First-principles data

Formula	Symmetry	Case	Theory	Remark	Net moment [μB per atom]
tetragonal La2TiGaO6	P4/mmm, no. 123	-	PBE	-	0.1
PtNi4	C2/m	spins ferromagnetic	PBEsol	-	0.6
tetragonal MnFeCo2	P4mm, no. 99	-0.5% [100] uniaxial strain	WC	doubtful	0.7
rhombohedral Li3Ni3TeO8	R-3m, no. 166	(0001) in-plane biaxial strain of -1.6%	PBEsol	-	0.3